Calculated properties

crystal; symmetry; case; theory; remark; calculated minimum direct band gap [eV]; observed
rhombohedral GeSi5 (10-11); R32; slab thickness 11.1 Å, H-passivated; r2SCAN; -; 1.782; -
monoclinic CoAsO4; C2/m; ultrathin sheet, 4-layer; r2SCAN; -; 1.978; -
rhombohedral ZnMgLi2N2 (11-20); R3m; d_slab = 5.2 Å; HSE06; -; 1.711; -
tetragonal Sn2Pb3SSe4 (100); I4/mmm; d_slab = 4.2 Å; HSEsol; -; 2.026; -
RbIn4I5; -; (100) film, about 11 Å thick ({310} on the underlying cubic axes), with Au for the outermost In; HSE06; -; 2.187; -
monoclinic alumina; C2/c; -; HSE06; -; 6.554; Al2O3 (α, R-3c): band gap 8.8 eV (direct)
monoclinic strontium tellurate (001); C2/c; d_slab = 4.1 Å; HSE03; -; 3.011; -
tetragonal ordered BaSe0.5Te0.5 (110); P4/mmm; d_slab = 16.9 Å; optB86b-vdW; -; 1.721; -
K2CdSbH; P21/m; (010) surface, 4.8 Å film; BLYP+D3; -; 1.796; -
hexagonal magnesium boron nitride (0001); P6_3/m; d_slab = 11.2 Å; WC; -; 2.151; -
monoclinic ZrICl; C2/m; -; rVV10; -; 0.520; -
SrGeF; -; (11-20) film, about 8 Å thick (on the ordered crystal's own axes), with Pb for the outermost Ge; HSE06; doubtful; 0.578; -